SiHCl3 adsorbed on Co-precovered (5.4 nm⁻²) Si-terminated CoSi2(111), surface cell area 1.12 nm² by RPBE//rev-vdW-DF2 (remark: the same calculation in rev-vdW-DF2 missed its lab check on clean surfaces; it may split as it lands; it binds differently on the clean surface) → change in adsorption energy from the clean surface (positive if weaker) -0.05 eV
adsorbed SiHCl3 on the mixed Ni/Si-terminated (111) surface of NiSi with an ethylcyclopentadienyl (EtCp) precoverage of 1.9 per nm², surface cell area 1.54 nm² by RPBE//rev-vdW-DF2 (remark: the same calculation in rev-vdW-DF2 missed its lab check on clean surfaces; the clean surface's cell may differ in width) → change in adsorption energy from the clean surface (positive if weaker) 0.11 eV
H2O on MeCp-covered Ir(111) (MeCp coverage 1.9 nm⁻²), surface cell area 1.61 nm² by rev-vdW-DF2 (remark: this method missed its lab check on clean surfaces; the clean surface's cell may differ in width; it binds differently on the clean surface) → change in adsorption energy from the clean surface (positive if weaker) 0.11 eV
NH3 adsorbate on Ru(0001) with a preadsorbed Me-amd density of 3.1 nm⁻², 1.59 nm² cell, Me-amd: N,N'-dimethylacetamidinate by rev-vdW-DF2 (remark: this method missed its lab check on clean surfaces; the clean surface's cell may differ in width) → change in adsorption energy from the clean surface (positive if weaker) 0.65 eV
CH3 adsorbed on Rh(111) precovered with 1.3 hfac per nm², 1.57 nm² cell, hfac: hexafluoroacetylacetonate by optB88-vdW//rev-vdW-DF2 (remark: the same calculation in rev-vdW-DF2 missed its lab check on clean surfaces; the clean surface's cell may differ in width) → change in adsorption energy from the clean surface (positive if weaker) -0.14 eV
MoO2I2 adsorbed on the Mo(110) surface precovered with 7.1 × 10^14 CH3/cm², surface cell area 1.12 nm² by RPBE//rev-vdW-DF2 (remark: the same calculation in rev-vdW-DF2 missed its lab check on clean surfaces; it may split as it lands) → change in adsorption energy from the clean surface (positive if weaker) 3.49 eV
adsorbed SiHI2 on the Ni-terminated δ-phase Ni2Si(100) slab (lattice parameters b < a < c) with a preadsorbed I coverage of 5.7 nm⁻², surface cell area 1.05 nm² by r2SCAN+rVV10//rev-vdW-DF2 (remark: the same calculation in rev-vdW-DF2 missed its lab check on clean surfaces; an adsorbed state may be short-lived) → change in adsorption energy from the clean surface (positive if weaker) 1.76 eV
TaI5 on the CH3-modified TaSi2(10-12) slab (silicon termination, initial CH3 surface density 6.5 per nm²), surface cell area 1.53 nm² by rev-vdW-DF2 (remark: this method missed its lab check on clean surfaces; the surface itself rearranges; an adsorbed state may be short-lived; the clean surface was searched harder than the layer; it binds differently on the clean surface) → change in adsorption energy from the clean surface (positive if weaker) 1.92 eV